rearranged form of bare monoclinic HfO2(001), then modified (added HCl: 5.7 per nm²), recoil ejection of HfCl from the surface, kick along the outward normal to the group HfCl as a whole, which has 5 Hf-O and 1 Hf-Cl bonds to the surface and whose Hf lies 2.21 Å below the highest atom, 1.06 nm² cell at 0 K
functional: r2SCAN molecular dynamics
remark: not checked against measurements; may be off, as the trajectory didn't conserve energy well
residual outward E_trans of escaped HfCl₂(OH)₂ (est., E_recoil = 15.44 eV): 0.68 eV